Computed values

Compound & Space group & Case & Functional & Remark & Result \\
\hline
V$_{6}$SnPb & Pm$\bar{3}$ & constrained to the V$_{6}$AlSn lattice & r²SCAN & - & Poisson's ratio (Hill average) 0.435 \\
MgZrZn & P4/nmm & [100]–[001] shear strain: +4.5% & SOGGA11 & - & density of states within about 0.2 eV of the Fermi level 0.608 states/eV per atom; energy relative to the unstrained cell 6.415 meV/atom; shear stress 2.160 GPa \\
CdSbO$_{2}$F & P2$_{1}$/m & - & rev-vdW-DF2 & - & volume 15.7 Å³/atom \\
Sb$_{4}$Te$_{3}$ & R$\bar{3}$m & -1.5% uniaxial strain parallel to [11$\bar{2}$0] & HSE06 & - & energy relative to the unstrained cell 1.358 meV/atom; uniaxial stress, positive in tension -0.873 GPa \\
AuSnP & C2 & on the lattice of AuSnAs & WC & - & density of states within about 0.2 eV of the Fermi level 0.125 states/eV per atom \\
Ba2MgAgAl4 & C2/m & +0.8% uniaxial strain along [010] & r²SCAN & doubtful: the k-mesh, or the interpolation on it, may be too coarse & shortest distance from Ag to its first shell of neighbours 2.652 Å; longest distance from Ag to its first shell of neighbours 2.680 Å \\
ZnYGaSe$_{2}$Te$_{2}$ & C2 & - & PET-OMat-S (machine-learned potential) & - & lowest optical phonon at the zone centre (negative if imaginary) 34.51 cm⁻¹ \\
Ti$_{4}$W$_{5}$ & P$\bar{3}$m1 & +1% equibiaxial strain in (10$\bar{1}$0) & PET-OMAD-S (machine-learned potential) & - & volume 15.7 Å³/atom \\
Mg$_{5}$HgO$_{6}$ & C2/m & - & MACE-MPA-0 (machine-learned potential) & without LO-TO splitting & highest zone-center phonon 552 cm-1 \\
CoCu$_{3}$ & Pm$\bar{3}$m & - & r²SCAN & - & density 8.958 g/cm³; mean distance to the nearest neighbour 2.538 Å; lattice constant a 3.590 Å; mean distance from the Cu site to its 12 nearest neighbours 2.538 Å \\
CuAg$_{3}$Mo$_{2}$Te$_{8}$ & F222 & under biaxial strain of +2% in the (010) plane, other dimensions fixed & r²SCAN+rVV10 & - & mean distance to the nearest neighbour 2.615 Å; shortest distance from Ag to its first shell of neighbours 2.745 Å; longest distance from Ag to its first shell of neighbours 3.100 Å \\
Li2TeCl6 & P-31c & - & r²SCAN+D3(BJ) & - & volume 22.8 Å³/atom \\
Pb2CuFeO3S & P4/nmm & - & HSE06 & - & largest spin moment on one atom 4.169 μB \\
LiLa$_{2}$TaO$_{6}$ & P2$_{1}$/c & - & r²SCAN+D3(BJ)-ATM & - & lowest optical phonon at the zone centre (negative if imaginary) 66.46 cm⁻¹; mean electronic relative permittivity 4.438; long-wavelength refractive index (mean over directions) 2.107 \\
ZnSnBi2 & Pmmn & - & HSE06 & - & theoretical band gap 0.00 eV \\
Fe$_{3}$CoPdMn & P3m1 & - & HSE06 & - & volume 13.6 Å³/atom \\
TaIr & Cmcm & - & MACE-MPA-0 (machine-learned potential) & - & shear modulus (Hill average) 63.33 GPa; Young's modulus (Hill average) 176.3 GPa; Poisson's ratio (Hill average) 0.392; longitudinal speed of sound in a polycrystal 4.338 km/s; transverse speed of sound in a polycrystal 1.827 km/s; elastic Debye temperature 242.5 K \\
KCoGaF$_{6}$ & P312 & - & GGA-PBEsol & - & reflectance at 589 nm 3.986 %; refractive index at 589 nm 1.499; extinction coefficient at 589 nm 0.002; refractive index at 193 nm 1.662; extinction coefficient at 193 nm 0.265 \\
Mo$_{4}$IrRhCo$_{2}$ & P4/mmm & - & mBEEF & - & density of states within about 0.2 eV of the Fermi level 0.507 states/eV per atom \\
Au$_{5}$Cu$_{3}$ & P4/mmm & - & LDA & - & density of states within about 0.2 eV of the Fermi level 0.273 states/eV per atom \\
Co2Ir3NiAl6 & Pm & - & PET-OMat-S (machine-learned potential) & - & shear modulus (Hill average) 82.77 GPa; Young's modulus (Hill average) 217.3 GPa; Poisson's ratio (Hill average) 0.313; longitudinal speed of sound in a polycrystal 5.549 km/s; transverse speed of sound in a polycrystal 2.895 km/s; elastic Debye temperature 412.0 K \\
Hf3Zr3PtSb2 & P-62m & -1% biaxial strain in the (0001) plane & HSE06 & - & density of states within about 0.2 eV of the Fermi level 0.472 states/eV per atom; energy relative to the unstrained cell 3.421 meV/atom; mean in-plane stress, positive in tension -2.613 GPa \\
bismuth monotelluride & P6$_{3}$/mmc & - & HSE12 & - & mean Fermi velocity 6.048 10⁵ m/s \\
RuPd$_{3}$Ge$_{4}$ & Pm & +3% equibiaxial strain in (001) & GGA-PBEsol & - & density of states within about 0.2 eV of the Fermi level 0.416 states/eV per atom; energy relative to the unstrained cell 17.41 meV/atom; mean in-plane stress, positive in tension 5.777 GPa \\